## In5AgMg4(110) (space group P4/mmm), 4.5 Å thick
HSE03 results
remark: doubtful
mean density of states in a window of roughly ±0.2 eV centred on E_F: 0.427 states/eV per atom

## CrFeYSi2(100) (space group I-4m2), 5.8 Å thick
WC results
mean density of states in a window of roughly ±0.2 eV centred on E_F: 0.661 states/eV per atom
spin polarisation in the vicinity of the Fermi level: -15.74 %
max. atomic spin moment m_s: 2.854 Bohr magnetons

## Hf6PtP2 (space group P-62m), (10-10) surface, 19.0 Å film
GGA-PBEsol results
mean density of states in a window of roughly ±0.2 eV centred on E_F: 0.777 states/eV per atom

## 4H-Ag(10-11) (space group P63/mmc), 9.0 Å thick
HSE06 hybrid DFT results
mean density of states in a window of roughly ±0.2 eV centred on E_F: 0.262 states/eV per atom

## Al2ZnSc2 (space group P4/mbm)
HSE12s results
remark: doubtful
mean density of states in a window of roughly ±0.2 eV centred on E_F: 0.297 states/eV per atom

## MnCo5Zn2 (space group I4/mmm), (100) surface, 10.0 Å film
GGA-PBEsol results
mean density of states in a window of roughly ±0.2 eV centred on E_F: 1.150 states/eV per atom
spin polarisation in the vicinity of the Fermi level: -34.09 %
max. atomic spin moment m_s: 3.180 Bohr magnetons

## LaCr2P2 (space group I4/mmm), (101) surface, 7.1 Å film
r²SCAN+SOC results
mean density of states in a window of roughly ±0.2 eV centred on E_F: 0.651 states/eV per atom
max. atomic spin moment m_s: 3.173 Bohr magnetons
max. abs. orbital moment on a single atom: 0.015 Bohr magnetons

## Hf4O(010) (space group Fdd2), 13.9 Å thick
HISS results
mean density of states in a window of roughly ±0.2 eV centred on E_F: 0.528 states/eV per atom

## InCuPdTi(110) (space group F-43m), 6.7 Å thick
TASK results
mean density of states in a window of roughly ±0.2 eV centred on E_F: 0.780 states/eV per atom

## ZnNiY2(110) (space group Fm-3m), 4.8 Å thick
DFT-LDA results
mean density of states in a window of roughly ±0.2 eV centred on E_F: 1.163 states/eV per atom

## PdAg3 (space group Pmmn), (100) surface, 9.3 Å film
TASK results
mean density of states in a window of roughly ±0.2 eV centred on E_F: 0.273 states/eV per atom

## Sn3AgNi3 (space group Cm)
HSE06 hybrid DFT results
mean density of states in a window of roughly ±0.2 eV centred on E_F: 0.360 states/eV per atom

## IrCo (space group P-6m2), (11-20) surface, 4.0 Å film
HSE06 hybrid DFT results
mean density of states in a window of roughly ±0.2 eV centred on E_F: 0.294 states/eV per atom
spin polarisation in the vicinity of the Fermi level: 11.59 %
max. atomic spin moment m_s: 2.380 Bohr magnetons

## Pd2Mo(100) (space group Cmcm), 8.2 Å thick
GGA-PBEsol results
mean density of states in a window of roughly ±0.2 eV centred on E_F: 1.368 states/eV per atom

## CrMo(110) (space group Pm-3m), 12.7 Å thick
r2SCAN meta-GGA results
mean density of states in a window of roughly ±0.2 eV centred on E_F: 0.795 states/eV per atom

## Rh2B, film with its surfaces parallel to the (001) planes, with a thickness of about 8 Å
vdW-DF3-opt2 results
mean density of states in a window of roughly ±0.2 eV centred on E_F: 1.046 states/eV per atom

## Zn4AuPd3 (space group P4/mmm)
vdW-DF2 results
mean density of states in a window of roughly ±0.2 eV centred on E_F: 0.290 states/eV per atom

## CuRh2W, film with its surfaces parallel to the (100) planes, ~8 Å slab cut parallel to the {110} planes of the tetragonal parent structure
BEEF-vdW results
mean density of states in a window of roughly ±0.2 eV centred on E_F: 1.045 states/eV per atom

## InZn3, film with its surfaces parallel to the (001) planes, with a thickness of about 8 Å
rMS-RPBEl results
mean density of states in a window of roughly ±0.2 eV centred on E_F: 0.313 states/eV per atom

## RuTa5(010) (space group Cmmm), 20.5 Å thick
WC results
mean density of states in a window of roughly ±0.2 eV centred on E_F: 0.888 states/eV per atom

## Ru2Mo4NbTi(10-10) (space group R-3m), 5.1 Å thick
r2SCAN meta-GGA results
mean density of states in a window of roughly ±0.2 eV centred on E_F: 1.150 states/eV per atom

## V3S4 (space group C2/m)
r2SCAN meta-GGA results
remark: not the ground state
mean density of states in a window of roughly ±0.2 eV centred on E_F: 0.257 states/eV per atom
spin polarisation in the vicinity of the Fermi level: 28.64 %
max. atomic spin moment m_s: 1.879 Bohr magnetons

## Sn3Cu2, film with its surfaces parallel to the (0001) planes, with a thickness of about 13 Å
MVS results
mean density of states in a window of roughly ±0.2 eV centred on E_F: 0.470 states/eV per atom

## Se (space group Cmcm)
r2SCAN meta-GGA results
mean density of states in a window of roughly ±0.2 eV centred on E_F: 0.260 states/eV per atom

## ordered In0.8Ga0.2Te(010) (space group Immm), 9.2 Å thick
r2SCAN meta-GGA results
remark: doubtful
mean density of states in a window of roughly ±0.2 eV centred on E_F: 0.311 states/eV per atom

## Zn2Ni2Ge(10-10) (space group P-3m1), 6.8 Å thick
DFT-LDA results
mean density of states in a window of roughly ±0.2 eV centred on E_F: 0.537 states/eV per atom

## CrTiC(11-20) (space group R3m), 5.9 Å thick
DFT-LDA results
mean density of states in a window of roughly ±0.2 eV centred on E_F: 0.849 states/eV per atom

## TaCrGaC (space group P-3m1), (11-20) surface, 4.5 Å film
r²SCAN+rVV10 results
mean density of states in a window of roughly ±0.2 eV centred on E_F: 0.482 states/eV per atom
spin polarisation in the vicinity of the Fermi level: 25.84 %

## InCo2Ti2(100) (space group P4/mbm), 10.5 Å thick
HISS results
mean density of states in a window of roughly ±0.2 eV centred on E_F: 0.414 states/eV per atom

## InAg2Au(100) (space group I-4m2), 6.3 Å thick
r2SCAN meta-GGA results
mean density of states in a window of roughly ±0.2 eV centred on E_F: 0.310 states/eV per atom

## LaTiGe (space group P4/nmm), (100) surface, 6.2 Å film
r2SCAN meta-GGA results
mean density of states in a window of roughly ±0.2 eV centred on E_F: 0.817 states/eV per atom
spin polarisation in the vicinity of the Fermi level: -25.30 %
max. atomic spin moment m_s: 0.846 Bohr magnetons

## AlLa2Si(010) (space group Amm2), 11.2 Å thick
HSE06 hybrid DFT results
mean density of states in a window of roughly ±0.2 eV centred on E_F: 0.770 states/eV per atom